First-principles data

- clean ruthenium (0001) surface, RuO4 adsorbed on a full inhibitor layer of benzenethiol (bound by PhSH → C6H5S* + ½ H2; 1.9 per nm²), less one molecule per cell,, 1.57 nm² of surface per supercell: optB88-vdW//r2SCAN+rVV10 (remark: not checked against measurements) molecular adsorption energy (negative if bound) -4.15 eV
- bare TiN(100) slab, reaction C2H6ClSi* → CH3* + CH3ClSi* at a full inhibitor layer of dichlorodimethylsilane (bound by SiMe2Cl2 → SiC2H6Cl* + Cl*; 1.7 per nm²), 1.78 nm² of surface per supercell: r2SCAN+rVV10 Bader charge of the reacting Ti atom at the transition state 1.83 e, Bader charge of the reacting Si atom at the transition state 2.06 e, Bader charge of the reacting C atom at the transition state -0.52 e
- bare Rh(111), RuO4 adsorbed, 0.99 nm² cell, gas at 10 Pa: transition-state theory on optB88-vdW//r2SCAN+rVV10 (remark: not checked against measurements; a bond of the adsorbed molecule is much longer than in the gas; its electronic state is in doubt; r2SCAN+rVV10's magnetism here may be an artefact) log10 of the equilibrium fractional coverage by the intact molecule, ignoring reactions (250 °C) 0.0
- clean copper (111) surface, bis(cyclopentadienyl)nickel adsorbed on a full inhibitor layer of aniline (bound by aniline → C6H6N* + ½ H2; 5.4 per nm²), 1.48 nm² supercell, gas pressure 10 Pa: transition-state theory on r2SCAN+rVV10 (remark: not checked against measurements; with estimated vibrations) log10 of the equilibrium fractional coverage by the intact molecule, ignoring reactions (250 °C) -9.6
- amorphous RuO2 film on Ru(0001) bearing 3.8 OH/nm² (model of the native oxide on Ru), bis(ethylcyclopentadienyl)ruthenium adsorbed on a full inhibitor layer of acetylacetone (enol) (bound by Hacac + OH* → C5H7O2* + H2O; 2.5 per nm²), less one molecule per cell,, 1.57 nm² of surface per supercell: optB88-vdW//r2SCAN+rVV10 (remark: not checked against measurements; its electronic state is in doubt; one patch of a glass that a learned potential made) molecular adsorption energy (negative if bound) -1.54 eV
- bare TiSi2 (C54) (001), tris(acetylacetonato)ruthenium adsorbed, 1.57 nm² of surface per supercell: r2SCAN+rVV10 (remark: crowded by its periodic images; the adsorbed molecule has a nearly broken bond; the slab has a lower form) change in the cell's dipole moment on adsorption (positive if its positive end points outward) 0.62 e Å, change in work function on adsorption -0.74 eV, zero-point correction to the adsorption energy -0.01 eV, harmonic entropy of adsorption (250 °C, 1 bar) -293 J/(mol K)
- amorphous Al2O3 with 7.2 F per nm², reaction Ru(dmbd)(CO)3 → Ru(dmbd)(CO)2* + CO (Ru(dmbd)(CO)3 = tricarbonyl(2,3-dimethylbutadiene)ruthenium), 1.11 nm² cell: optB88-vdW//r2SCAN+rVV10 (remark: not checked against measurements; one patch of a glass that a learned potential made; the slab has a lower form) reaction energy (from the separated reactants to the adsorbed products) 0.03 eV, reaction energy (from the separated reactants to the separated products) 0.26 eV, desorption energy of the gaseous product 0.23 eV
- (-111) facet of monoclinic HfO2 bearing 2.3 terminal and 2.3 bridging hydroxyl (OH) groups per square nanometer, reaction O-H* + Hf(NMe2)4 → O-Hf(NMe2)3* + HNMe2 (Hf(NMe2)4 = tetrakis(dimethylamido)hafnium) at a full inhibitor layer of aniline (bound by aniline + OH* → C6H6N* + H2O; 4.6 per nm²), less one molecule per cell,, 1.31 nm² supercell, gas pressure 10 Pa: transition-state theory on HSE06-D3(BJ)//r2SCAN+rVV10 (remark: not checked against measurements; a higher saddle may lie on the way; from a constrained structure, not a true saddle; with estimated vibrations) Arrhenius activation energy of the reaction from the adsorbed state (250 °C) 3.71 eV, log10 of the rate constant of the reaction from the adsorbed state in s⁻¹ (250 °C) -29.2, log10 of the reaction probability per collision (250 °C) -41.6
- a-Si3N4 slab terminated by NH2 (4.3 nm⁻²) and NH (4.3 nm⁻²), reaction N-H* + Co(iPr-amd)2 → N-Co(iPr-amd)* + HiPr-amd (Co(iPr-amd)2 = bis(N,N'-diisopropylacetamidinato)cobalt), 2.33 nm² of surface per supercell: r2SCAN+rVV10 (remark: not checked against measurements; its edge-sharing tetrahedra may be unusually reactive; one patch of a glass that a learned potential made; the slab has a lower form) reaction energy (from the separated reactants to the adsorbed products) -1.22 eV, reaction energy (from the separated reactants to the separated products) -0.15 eV, reaction energy (from the separated reactants to the separated products, with the surface annealed) -0.27 eV, desorption energy of the gaseous product 1.07 eV
- wurtzite CoO(0001) with 5.7 bridging OH per nm² (a model of cobalt's native oxide), MoO2Cl2 adsorbed on a full inhibitor layer of 3-hexyne (bound by hexyne + H* → C6H11*; 2.8 per nm²), less one molecule per cell,, 1.40 nm² cell: optB88-vdW//r2SCAN+rVV10 (remark: not checked against measurements; includes a rearrangement of the surface; this method nearly closes the oxide's gap) molecular adsorption energy (negative if bound) -2.20 eV
- α-cristobalite SiO2(101) with 4.9 Q³ silanols per nm², (1-ethyl-1,4-cyclohexadiene)(ethylbenzene)ruthenium adsorbed, 1.63 nm² supercell, gas pressure 10 Pa: transition-state theory on r2SCAN+rVV10 (remark: not checked against measurements) log10 of the equilibrium fractional coverage by the intact molecule, ignoring reactions (250 °C) -6.0
- native copper oxide modeled as Cu2O(100) with 5.6 bridging OH nm⁻², reaction O-H* + HfCl4 → O-HfCl3* + HCl at a full inhibitor layer of acetylacetone (enol) (bound by Hacac + OH* → C5H7O2* + H2O; 2.8 per nm²), less one molecule per cell,, 1.43 nm² of surface per supercell: r2SCAN+rVV10 (remark: the inhibitors move aside, over an unknown barrier) reacting H-Cl distance at the transition state 1.42 Å, reacting Hf-O distance at the transition state 2.00 Å, reacting O-H distance at the transition state 1.43 Å, reacting Hf-Cl distance at the transition state 3.15 Å
- amorphous MoO3 with an OH density of 4.1 nm⁻², as a model of native Mo oxide, reaction [C2H5O]* + Ru(tmm)(CO)3 → [C2H5O]Ru(tmm)(CO)2* + CO (Ru(tmm)(CO)3 = tricarbonyl(trimethylenemethane)ruthenium) at a full inhibitor layer of ethanol (bound by EtOH + OH* → C2H5O* + H2O; 3.4 per nm²), less one molecule per cell,, 1.46 nm² supercell, gas pressure 10 Pa: transition-state theory on HSE06-D3(BJ)//r2SCAN+rVV10 (remark: not checked against measurements; from a constrained structure, not a true saddle; one patch of a glass that a learned potential made; with estimated vibrations) log10 of the net rate per site in s⁻¹, ignoring competing reactions (150 °C) -17.8, log10 of the net rate per site in s⁻¹, ignoring competing reactions (250 °C) -14.5, log10 of the net rate per site in s⁻¹, ignoring competing reactions (350 °C) -12.2
- clean tungsten (110) surface, reaction Hf(OtBu)4 → C16H35HfO4* + H* (by C-H scission; Hf(OtBu)4 = tetrakis(tert-butoxo)hafnium) at a full inhibitor layer of butanethiol (bound by BuSH → C4H9S* + ½ H2; 6.1 per nm²), less one molecule per cell,, 1.48 nm² of surface per supercell: r2SCAN+rVV10 (remark: the reference layer relaxed to a lower form) reacting C-H distance at the transition state 1.81 Å, reacting H-W distance at the transition state 1.88 Å, reacting C-W distance at the transition state 2.90 Å
- Co(0001), with a full layer of H in fcc hollows, reaction Ru(EtCp)2 → Ru(EtCp)* + EtCp* (Ru(EtCp)2 = bis(ethylcyclopentadienyl)ruthenium), 0.84 nm² cell, gas at 10 Pa: transition-state theory on optB88-vdW//r2SCAN+rVV10 (remark: r2SCAN+rVV10 missed its lab check on sticking probabilities; a higher saddle may lie on the way; an unconfirmed saddle; another reaction may be faster; crowded by its periodic images; the product can fall back, so it assumes a further step that takes 1 s; with estimated vibrations) log10 of the net rate per site in s⁻¹, ignoring competing reactions (150 °C) -17.8, log10 of the net rate per site in s⁻¹, ignoring competing reactions (250 °C) -16.8, log10 of the net rate per site in s⁻¹, ignoring competing reactions (350 °C) -16.3, log10 of the net rate per site in s⁻¹, ignoring competing reactions (450 °C) -15.9
- clean platinum (111) surface, H2O adsorbed on a full inhibitor layer of trimethoxy(propyl)silane (bound by Si(nPr)(OMe)3 → SiC6H15O3* + ½ H2; 1.8 per nm²), 1.67 nm² supercell, gas pressure 10 Pa: transition-state theory on r2SCAN+rVV10 (remark: this method missed its lab check on layers' densities and losses) log10 of the equilibrium fractional coverage by the intact molecule, ignoring reactions (250 °C) -6.0
- (0001)-oriented wurtzite ZnO with a hydroxyl-terminated surface carrying 5.6 bridged OH groups/nm², reaction Ru(dmbd)(CO)3 → Ru(dmbd)(CO)2* + CO (Ru(dmbd)(CO)3 = tricarbonyl(2,3-dimethylbutadiene)ruthenium), 1.08 nm² of surface per supercell: HSE06-D3(BJ)//r2SCAN+rVV10 (remark: r2SCAN+rVV10 missed its lab check on barriers; the polar slab has an unscreened field) transition-state energy (relative to the separated reactants) 0.68 eV
- hydroxylated monoclinic ZrO2(-111), with 4.5 bridging OH per nm², carrying the product of O-H* + MoCp2H2 → O-MoH2(C5H5)* + CpH, reaction MoH2(C5H5)* + H2 → MoH3* + CpH, 1.33 nm² of surface per supercell: optB88-vdW//r2SCAN+rVV10 (remark: not checked against measurements) reaction energy (from the separated reactants to the adsorbed products) 0.17 eV, reaction energy (from the separated reactants to the separated products) 1.71 eV, desorption energy of the gaseous product 1.53 eV
- pristine cubic TaN(100), distorted, reaction Si(nPr)(OMe)3 → C6H15O3Si* + H* (by C-H scission, on the surface's metal atoms; Si(nPr)(OMe)3 = trimethoxy(propyl)silane), 1.54 nm² of surface per supercell: r2SCAN+rVV10 (remark: this method missed its lab check on barriers; a structure isn't fully relaxed; its electronic state is in doubt; the ideal slab's distortion is peculiar to this cell) activation barrier (from the adsorbed state) 1.19 eV, transition-state energy (relative to the separated reactants) -2.07 eV
- Si(100)-(2×1), with one H on each dimer atom, carrying the product of Si-H* + Ru(EtCp)(dmpd) → Si-Ru(EtCp)* + Hdmpd, reaction Ru(EtCp)* + H2 → RuH* + EtCpH, 1.18 nm² of surface per supercell: optB88-vdW//r2SCAN+rVV10 (remark: not checked against measurements; other bonds change too; the reference surface relaxed to a lower form) reaction energy (from the separated reactants to the adsorbed products) -0.95 eV, reaction energy (from the separated reactants to the separated products) 1.41 eV, desorption energy of the gaseous product 2.37 eV
- a-TiO2 with a surface OH coverage of 4.1 per nm², reaction Ru(acac)2(CO)2 → Ru(acac)2(CO)* + CO (Ru(acac)2(CO)2 = bis(acetylacetonato)dicarbonylruthenium), 1.46 nm² of surface per supercell: rev-vdW-DF2//r2SCAN+rVV10 (remark: r2SCAN+rVV10 missed its lab check on barriers; a lower, reacted state exists; one patch of a glass that a learned potential made) activation barrier (from the adsorbed state) 1.70 eV
- clean molybdenum (110) surface, reaction MoF6 → MoF4* + F* + F* at a full inhibitor layer of aniline (bound by aniline → C6H6N* + ½ H2; 2.6 per nm²), less one molecule per cell,, 1.54 nm² supercell, gas pressure 10 Pa: transition-state theory on optB88-vdW//r2SCAN+rVV10 (remark: not checked against measurements; from a constrained structure, not a true saddle; with estimated vibrations) log10 of the reverse rate constant in s⁻¹ (400 °C) 13.0, log10 of the reaction probability per collision (400 °C) 0.0